Crystal & Symmetry & Functional & Result \\
\hline
Al$_2$CuRu$_3$ & P3m1 & r2SCAN+SOC & DOS near E$_F$ (about ±0.2 eV) 0.870 states/eV per atom \\
Cu$_3$KSSe & P3m1 & r2SCAN+SOC & hole conductivity effective mass (directional harmonic mean) 0.606 mₑ \\
Au$_2$Ba$_3$P$_3$Pt & R32 & DFT-LDA & calculated bandgap energy 0.00 eV \\
NbS & Pm-3m & r2SCAN meta-GGA & ρ 5.561 g/cc; average nearest-neighbour interatomic distance 2.410 Å; a-axis lattice constant 4.819 Å; mean distance d$_{avg}$ of the 4 nearest atoms from the S site 2.410 Å \\